Computed values

r²SCAN predicts that ScMgNi$_{4}$ (F$\bar{4}$3m, No. 216) has a N_3d(E$_{F}$) of Sc in states/(eV·Sc atom) of 0.26 and a N_3d(E$_{F}$) of Ni in states/(eV·Ni atom) of 0.76.
r²SCAN+U gives CaCu$_{3}$Mn$_{3}$RuO$_{12}$ (R$\bar{3}$, No. 148) a bulk modulus of 202 GPa.
r²SCAN predicts that La2VIr4Si3 (P-4m2) has a n(La 5d) per atom summed over filled states of 2.3, an E$_{F}$-referenced center of mass of the occupied La 5d partial DOS of -2.87 eV, a n(La 4f) per atom summed over filled states of 0.2, an E$_{F}$-referenced center of mass of the occupied La 4f partial DOS of -2.22 eV, a n(V 3d) per atom summed over filled states of 3.8 and an E$_{F}$-referenced center of mass of the occupied V 3d partial DOS of -2.24 eV.
r²SCAN predicts that SrHfZr$_{2}$N$_{4}$ (R3m, No. 160) has a second-order elastic constant C$_{11}$ of 404 GPa, a second-order elastic constant C$_{12}$ of 108 GPa, a second-order elastic constant C$_{13}$ of 111 GPa, a second-order elastic constant C$_{33}$ of 402 GPa, a second-order elastic constant C$_{44}$ of 140 GPa and a second-order elastic constant C$_{14}$ of -18.3 GPa.
r²SCAN gives Heusler Ag₂DyIn a G of 28.1 GPa, a Young's modulus of 76.1 GPa, a Poisson ratio (ν) of 0.36, a density of 9.84 g/cm^3, a bulk modulus under hydrostatic loading of 87.8 GPa and an A$_{U}$ of 2.4.
r²SCAN + spin-orbit coupling gives Ag$_{3}$CuS$_{2}$ (I4$_{1}$/a, No. 88) a SOC-induced valence-band spin splitting of 0.00 meV, a valence-band spin-splitting constant of 0.00 eV Å, a conduction-band spin splitting of 0.00 meV and a conduction-band spin-splitting constant α of 0.00 eV Å.
r²SCAN predicts that UZrS$_{3}$ (Pnma, No. 62) has an E$_{form}$ of -1.85 eV atom⁻¹.
r²SCAN gives Li$_{2}$AgGeF$_{8}$ (Cmmm, No. 65) a n(F 2p) per atom summed over filled states of 5.6 and a centroid of the occupied F 2p PDOS (E$_{VBM}$ = 0) of -3.31 eV.
r²SCAN predicts that Pd$_{3}$Au$_{2}$Sn$_{8}$ (Cmmm, No. 65) has a N_4d(E$_{F}$) of Pd in states/(eV·Pd atom) of 0.21, a N_5d(E$_{F}$) of Au in states/(eV·Au atom) of 0.13, a N_5s(E$_{F}$) of Sn in states/(eV·Sn atom) of 0.15 and a N_5p(E$_{F}$) of Sn in states/(eV·Sn atom) of 0.41.
r²SCAN+rVV10 gives Fr$_{2}$AgInBr$_{6}$ (Fm$\bar{3}$m, No. 225) a highest zero-field quadrupole resonance frequency of the Br nuclei of 119 MHz.
r²SCAN gives BaAu$_{2}$InSn (P4/nmm, No. 129) a DOS at E$_{F}$ with SOC of 0.52 per eV per atom.
r²SCAN+rVV10 predicts that AgHg$_{2}$AlTe$_{4}$ (I$\bar{4}$2m, No. 121) has a pressure coefficient of the band gap dE_g/dP of 69.9 meV/GPa, a calculated ∂E$_{g}$/∂(ln V) of -3.24 eV, a calculated a$_{V}$ (lowest direct gap) of -3.24 eV and a bulk modulus under hydrostatic loading of 46.3 GPa.